## KF [Fm-3m], -2% uniaxial strain along [001]
PBE+D3(BJ) results
electron effective mass m*: 0.54 m₀

## In₂YN₃ [P3̄m1]
PET-OMAD-S (machine-learned potential) results
remark: without LO-TO splitting
ω_max(Γ): 554 1/cm

## Pb₃CrEu [Pbcm]
PBE+U results
volume per atom: 30 Å³/atom

## Sn₄Cu₂AuCo [P2/m]
PBEsol results
shortest Au–neighbor distance in the first coordination shell: 2.588 Å
maximum distance from Au to its first-shell neighbors: 2.780 Å

## Ni₂IrPtSi₄ [Pm]
r2SCAN results
density of electronic states g(E) within roughly 0.2 eV on either side of the Fermi level: 0.229 states/eV per atom

## Ga₂InN₃ [P3m1], (0001)-plane biaxial strain: +3%
HSE06@PBE results
calculated Eg (direct): 1.407 eV

## tantalum disilicide [I4/mmm], at the lattice parameters of ZrSi₂
r2SCAN results
softest optical mode frequency at q = 0 (negative if unstable): 151.5 1/cm

## Hg₄SSe₂Te [P3m1]
PBE results
volume per atom: 31 Å³/atom

## BiSnBr [P3m1]
PBEsol results
remark: doubtful
density of electronic states g(E) within roughly 0.2 eV on either side of the Fermi level: 0.373 states/eV per atom

## ordered Si₀.₅Ge₂.₅N₄ [Pm], (001)-plane biaxial strain: -1.2%
PBEsol results
half-trace of the in-plane stress tensor (compression negative): -4.478 GPa

## PtSeTe [P3m1]
r²SCAN+rVV10 results
density of electronic states g(E) within roughly 0.2 eV on either side of the Fermi level: 0.297 states/eV per atom
average electron speed at the Fermi level: 5.259 10⁵ m/s

## PbSn₂Si [R3m], uniaxial strain ε = -2% along [0001]
r2SCAN results
a-axis lattice constant: 4.542 Å
c-axis length: 21.72 Å
calculated density: 6.070 g/cm³
nearest-neighbor distance averaged over all atoms: 2.676 Å
shortest Pb–neighbor distance in the first coordination shell: 2.739 Å
maximum distance from Pb to its first-shell neighbors: 2.889 Å

## LiLa2ZnGa2 [P-6m2]
WC results
calculated E_gap: 0.0 eV

## NbMoN2 [P-3m1]
PET-OMat-S (machine-learned potential) results
bulk modulus K: 320 GPa

## Al4As3Sb [P3m1]
PBE+D3 results
calculated Eg (direct): 0.573 eV

## ordered CoGe₀.₅Si₀.₅ [P2₁], uniaxial strain ε = +2% along [100]
PBEsol results
strain energy: 3.249 meV atom⁻¹
longitudinal stress in uniaxial tension (+) or compression (−): 4.571 GPa

## ordered CsCl₀.₅Br₀.₅ [R3̄m]
PBE results
remark: without LO-TO splitting
ω_max(Γ): 107 1/cm

## W₃HfSe₈ [P1]
PBEsol results
density of electronic states g(E) within roughly 0.4 eV on either side of the Fermi level: 0.520 states/eV per atom

## ordered In₀.₅Al₀.₅N [R3m], at the lattice parameters of InGaN₂
r2SCAN results
softest optical mode frequency at q = 0 (negative if unstable): 151.1 1/cm

## ordered MgS₀.₆₂₅Se₀.₃₇₅ [P3m1]
PBEsol results
harmonic mean of the directional hole effective masses: 0.741 m₀

## Cr₂MoSi₆ [C222], (001)-plane biaxial strain: -1.6%
PBE results
strain energy: 8.702 meV atom⁻¹
half-trace of the in-plane stress tensor (compression negative): -7.125 GPa

## PbIrTi [P6̄2m], at p = 2 GPa
PW91 results
density of electronic states g(E) within roughly 0.2 eV on either side of the Fermi level: 0.909 states/eV per atom

## ordered Sn₀.₂₅Si₀.₂₅Ge₀.₅ [Pmm2], at p = 4 GPa
PET-MAD-S 1.6 (machine-learned potential) results
volume per atom: 24 Å³/atom

## HgCsBr₃ [P6₃mc]
PBEsol results
total energy with respect to the Pm3̄m structure: -1.11 meV atom⁻¹